DFT results

HSE06-D3//r²SCAN+rVV10 predicts that the H$_{2}$O adsorption complex on an amorphous SiO$_{2}$ surface carrying Si-CH$_{3}$ groups (4.1 groups/nm²) (molecular adsorption, coverage 0.69 nm⁻²) (remark: not checked against measurements; one small patch, and a learned potential made the glass) has an E$_{ads}$ (negative for stable adsorption) of -0.41 eV. transition-state theory on RPBE//r²SCAN+rVV10 predicts that the etch step (*Si)SiF3 + HF(g) → *SiH + SiF4(g) (HF breaking the last Si-Si back bond; once the site has reacted with 2 HF) on Si$_{0.5}$Ge$_{0.5}$(100)-(2×1) surface, each dimer atom capped by one H (starting site geometry: one Si bound to F (1.58 Å), F (1.59 Å), F (1.59 Å) and Si (2.33 Å), cell area: 1.22 nm²) (remark: r2SCAN+rVV10 missed its lab check on barriers; one random arrangement of the alloy) has a log10 of the reaction rate per free site (s⁻¹) from the gas at 1 Torr and 25 °C of -23.2, a log10 of the reaction rate per free site (s⁻¹) from the gas at 1 Torr and 250 °C of -12.2 and a log10 of the reaction rate per free site (s⁻¹) from the gas at 1 Torr and 600 °C of -6.2. r2SCAN gives an In atom (with a share of the trapped electrons; neighbours O at 2.11, 2.17, 2.17, 2.37 and 2.41 Å; nearest metal In at 2.70 Å; 3.04 Å from the defect) at interstitial H (charge -1; as a hydroxyl; nearest metals In at 2.6 Å, In at 2.7 Å, Ga at 2.8 Å, In at 2.8 Å and In at 3.0 Å) in amorphous indium-gallium oxide (1:1 In:Ga) (remark: such values missed their lab check, which had only other elements; a learned potential made the glass; the structure isn't a minimum in HSE06; metals trap two of the electrons, and in HSE06 such forms are almost never as stable as charge +1; includes a lasting rearrangement of the glass; the sign means little, as η is near 1) a ¹¹⁵In NQCC (C_Q) of 155 MHz and an electric-field-gradient (EFG) asymmetry η of 0.95. LAK + Landauer transport predicts that interstitial O at the Σ9 (221)[1-10] symmetric tilt grain boundary in fluorite CoSi2 (areal solute density 0.79 atoms/nm²) (remark: the same calculation in r2SCAN missed its lab check on pure metals' clean boundaries; may not be converged) has an excess specific resistance relative to the clean boundary of -0.1 fΩ m², an areal resistance of 1.95 fΩ m², a mean electron reflectivity of 61.2 % and a Landauer conductance per unit cross-sectional area of 0.3130 ×10¹⁵ S/m². LAK gives orthorhombic La$_{3}$Sn$_{4}$ [Cmcm] (r²SCAN geometry, a < b < c setting) an areal ballistic conductance for transport normal to the (111) plane of 0.209 ×10¹⁵ S/m². transition-state theory on rev-vdW-DF2//r²SCAN+rVV10 gives the reaction Cl(g) + H* → HCl(g) (abstraction by a radical) at a surface Ge atom on Ge(111) surface with H termination (lateral cell area of 1.25 nm²) (remark: r2SCAN+rVV10 missed its lab check on barriers) a log10 of the rate coefficient in s⁻¹ for crossing the barrier out of the adsorbed state at 300 °C of 10.8, a log10 of the rate coefficient in s⁻¹ for crossing the barrier out of the adsorbed state at 400 °C of 11.2 and a log10 of the rate coefficient in s⁻¹ for crossing the barrier out of the adsorbed state at 500 °C of 11.5. rev-vdW-DF2 predicts that the Langmuir–Hinshelwood reaction of Ta(NH$_{2}$)F$_{2}$* with H* yielding Ta(NH$_{2}$)F* and HF* on N-terminated epsilon-TaN(10$\bar{1}$1) (remark: this method missed its lab check; freeing the products takes more than this barrier; a reactant or product has no intact minimum) has a reaction barrier referenced to the separately adsorbed reactants of 2.70 eV. LC-ωPBE-D3(BJ)/SMD//B3LYP-D4 gives the aqueous cleavage of the Ti-N bond of Ti(OH)3-NHTi(OH)3 (a cluster model of the oxidised surface of a nitride of Ti) by two HF (1 M pre-complexed etchant, +3 explicit H2O, new metal-ligand bond forms first) (remark: this method missed its lab check; rough, as its top isn't a saddle; the metal has fewer neighbors than in many solids, so may react far more easily than its film; the metal may hold too few waters; ωB97M-V's barriers on metals are below measured ones; forms with a further bridge, which can be much lower, were left out) an overall free-energy barrier ΔG‡ (25 °C, largest climb from the reactants or any earlier minimum) of 44.3 kJ/mol and a base-10 logarithm of the per-bond Eyring rate in s⁻¹ at 25 °C and a pre-associated etchant concentration of 1 mol L⁻¹ of 5.0.